Simulation summary

## missing O atom near the interface of SiO₂ on a relaxed Si₀.₂₅Ge₀.₇₅(001) substrate, 1.4 Å into the amorphous SiO2 from interface 1, total charge 0, reaction: Si-Si + H2 → Si-H + H-Si
RPBE + transition-state theory with a kT/h prefactor results
remark: one path at one site in one model; the reactants have a lower arrangement; not checked against measurements
log10 of the forward rate constant (s⁻¹) from the ZPE-corrected barrier at 125 °C: -19.5
log10 of the forward rate constant (s⁻¹) from the ZPE-corrected barrier at 400 °C: -6.0

## O vacancy near the interface of SiO₂ on Si₀.₇₅Ge₀.₂₅(001) strained to Si, 5.7 Å into the amorphous SiO2 from interface 1, total charge 0, reaction: Si-Si + HCl → Si-Cl + H-Si
r²SCAN + transition-state theory with a kT/h prefactor results
remark: one path at one site in one model; an end point may not be fully relaxed; may include a change elsewhere in the stack; more than one step, with one saddle converged; the reactants have a lower arrangement; not checked against measurements
log10 of the forward rate constant (s⁻¹) from the ZPE-corrected barrier at 125 °C: -2.7
log10 of the forward rate constant (s⁻¹) from the ZPE-corrected barrier at 400 °C: 3.9

## Si DB backed by three C atoms near the 4H-SiC(0001)/Al₂O₃ interface, 0.9 Å into the 4H-SiC from interface 1, the Si face, (0001), of 4H-SiC against Al2O3, total charge 0, reaction: Si-H + H′2 → Si-H′ + HH′
r²SCAN + transition-state theory with a kT/h prefactor results
remark: one path at one site in one model; the same calculation in HSE06 missed its lab check
log10 of the forward rate constant (s⁻¹) from the ZPE-corrected barrier at 125 °C: -9.0
log10 of the forward rate constant (s⁻¹) from the ZPE-corrected barrier at 400 °C: 0.2
common logarithm of the zero-point-corrected back-reaction rate in s⁻¹ at 125 °C: -8.9
common logarithm of the zero-point-corrected back-reaction rate in s⁻¹ at 400 °C: 0.2

## SiO₂ on a Si(001) substrate, Si dangling bond (backed by three Si, a centre of the Pb family) near the interface, 0.9 Å into the Si from interface 1, total charge 0, reaction: Si-H + H′2 → Si-H′ + HH′
HSE06 + transition-state theory with a kT/h prefactor results
remark: one path at one site in one model; this method missed its lab check
log10 of the forward rate constant (s⁻¹) from the ZPE-corrected barrier at 125 °C: -20.5
log10 of the forward rate constant (s⁻¹) from the ZPE-corrected barrier at 400 °C: -6.6
common logarithm of the zero-point-corrected back-reaction rate in s⁻¹ at 125 °C: -18.5
common logarithm of the zero-point-corrected back-reaction rate in s⁻¹ at 400 °C: -5.5

## dangling bond on an As atom bonded to three Ga, near the HfO₂–GaAs(110) interface, 1.2 Å into the GaAs from interface 2, the lower (110) face of GaAs against HfO2, total charge +1, reaction: As-H → bare As + H in a nearby bond
HISS + transition-state theory with a kT/h prefactor results
remark: one path at one site in one model; the bonds that change differ from those named; a carrier stays in the bands, so the reacting atoms have another charge; not checked against measurements
log10 of the forward rate constant (s⁻¹) from the ZPE-corrected barrier at 125 °C: -6.8
log10 of the forward rate constant (s⁻¹) from the ZPE-corrected barrier at 400 °C: 1.5
common logarithm of the zero-point-corrected back-reaction rate in s⁻¹ at 125 °C: -6.8
common logarithm of the zero-point-corrected back-reaction rate in s⁻¹ at 400 °C: 1.5

## regular Si-O bond near the interface of SiO₂-covered GaN(11̄00), 1.3 Å into the amorphous SiO2 from interface 1, total charge 0, reaction: Si-O + HF → Si-F + H-O
RPBE + transition-state theory with a kT/h prefactor results
remark: one path at one site in one model; not checked against measurements
log10 of the forward rate constant (s⁻¹) from the ZPE-corrected barrier at 125 °C: -7.3
log10 of the forward rate constant (s⁻¹) from the ZPE-corrected barrier at 400 °C: 1.2
common logarithm of the zero-point-corrected back-reaction rate in s⁻¹ at 125 °C: 5.6
common logarithm of the zero-point-corrected back-reaction rate in s⁻¹ at 400 °C: 8.8

## Si dangling bond back-bonded to two Si and one O near the HfO₂/Si(001) interface, 0.4 Å into the Si from interface 1, the upper (001) face of Si against HfO2, total charge 0, reaction: Si-H + NH3 → Si-NH2 + H2
RPBE + transition-state theory with a kT/h prefactor results
remark: one path at one site in one model; not checked against measurements
log10 of the forward rate constant (s⁻¹) from the ZPE-corrected barrier at 125 °C: -2.5
log10 of the forward rate constant (s⁻¹) from the ZPE-corrected barrier at 400 °C: 4.0

## a Ge dangling bond (backed by three Ge) near the interface of Al2O3 on Ge(001), 0.6 Å into the Ge from interface 2, the lower (001) face of Ge against Al2O3, total charge 0, reaction: among the atoms of Ge• + HCl, a step that breaks O-Al, Al-Cl, O-H and Al-Cl and forms Ge-Cl, Ge-H and Al-O
r²SCAN + transition-state theory with a kT/h prefactor results
remark: one path at one site in one model; a more direct path may be much lower; more than one step, with one saddle converged; not checked against measurements
log10 of the forward rate constant (s⁻¹) from the ZPE-corrected barrier at 125 °C: -20.3
log10 of the forward rate constant (s⁻¹) from the ZPE-corrected barrier at 400 °C: -6.5
common logarithm of the zero-point-corrected back-reaction rate in s⁻¹ at 125 °C: 4.0
common logarithm of the zero-point-corrected back-reaction rate in s⁻¹ at 400 °C: 7.9

## intact O site in the near-interface region of GeO₂ on Ge(001), 0.8 Å into the Ge from interface 2, total charge +1, reaction: H in a bond of the channel → H on the interface's O
r²SCAN + transition-state theory with a kT/h prefactor results
remark: one path at one site in one model; not checked against measurements
log10 of the forward rate constant (s⁻¹) from the ZPE-corrected barrier at 125 °C: -0.8
log10 of the forward rate constant (s⁻¹) from the ZPE-corrected barrier at 400 °C: 5.0
common logarithm of the zero-point-corrected back-reaction rate in s⁻¹ at 125 °C: -11.6
common logarithm of the zero-point-corrected back-reaction rate in s⁻¹ at 400 °C: -1.4

## O vacancy close to the interface between SiO₂ and 4H-SiC(112̄0), 5.0 Å into the amorphous SiO2 from interface 1, total charge 0, reaction: Si-Si + H2 → Si-H + H-Si
HISS + transition-state theory with a kT/h prefactor results
remark: one path at one site in one model; not checked against measurements
log10 of the forward rate constant (s⁻¹) from the ZPE-corrected barrier at 125 °C: -12.3
log10 of the forward rate constant (s⁻¹) from the ZPE-corrected barrier at 400 °C: -1.8
common logarithm of the zero-point-corrected back-reaction rate in s⁻¹ at 125 °C: -28.9
common logarithm of the zero-point-corrected back-reaction rate in s⁻¹ at 400 °C: -11.6

## Si dangling bond with one back bond each to Ge, O and Si near the SiO₂/Si₀.₅Ge₀.₅(001) interface (Si₀.₅Ge₀.₅ strained to Si), 0.7 Å into the Si0.5Ge0.5 from interface 2, total charge 0, reaction: Si-H → H in one of that atom's back bonds
RPBE + transition-state theory with a kT/h prefactor results
remark: one path at one site in one model; the same calculation in HSE06 missed its lab check
log10 of the forward rate constant (s⁻¹) from the ZPE-corrected barrier at 125 °C: -8.0
log10 of the forward rate constant (s⁻¹) from the ZPE-corrected barrier at 400 °C: 0.8

## O vacancy near the interface of amorphous Al₂O₃ on monolayer WSe₂, 1.7 Å into the amorphous Al2O3 from interface 1, total charge 0, reaction: the O vacancy + H2 → 2 H on its cations
r²SCAN+rVV10 + transition-state theory with a kT/h prefactor results
remark: one path at one site in one model; may include a change elsewhere in the stack; not checked against measurements
log10 of the forward rate constant (s⁻¹) from the ZPE-corrected barrier at 125 °C: 2.0
log10 of the forward rate constant (s⁻¹) from the ZPE-corrected barrier at 400 °C: 6.7
common logarithm of the zero-point-corrected back-reaction rate in s⁻¹ at 125 °C: -8.5
common logarithm of the zero-point-corrected back-reaction rate in s⁻¹ at 400 °C: 0.5

## V_O near the a-Al₂O₃/β-Ga₂O₃(2̄01) interface, 6.0 Å into the β-Ga2O3 from interface 2, total charge +1, reaction: H in the O vacancy → the vacancy + H on a nearby anion
HSE06 + transition-state theory with a kT/h prefactor results
remark: one path at one site in one model; not checked against measurements
log10 of the forward rate constant (s⁻¹) from the ZPE-corrected barrier at 125 °C: -10.0
log10 of the forward rate constant (s⁻¹) from the ZPE-corrected barrier at 400 °C: -0.4
common logarithm of the zero-point-corrected back-reaction rate in s⁻¹ at 125 °C: 3.0
common logarithm of the zero-point-corrected back-reaction rate in s⁻¹ at 400 °C: 7.3

## an N dangling bond (backed by two Si) near the interface of Si3N4 on the polar faces of Al0.25Ga0.75N, 2.4 Å into the amorphous Si3N4 from interface 2, the N face, (000-1), of Al0.25Ga0.75N against Si3N4, total charge 0, reaction: N-H + H′2 → N-H′ + HH′
HISS + transition-state theory with a kT/h prefactor results
remark: one path at one site in one model; an end point may not be fully relaxed; more than one step, with one saddle converged; not checked against measurements
log10 of the forward rate constant (s⁻¹) from the ZPE-corrected barrier at 125 °C: -2.5
log10 of the forward rate constant (s⁻¹) from the ZPE-corrected barrier at 400 °C: 4.1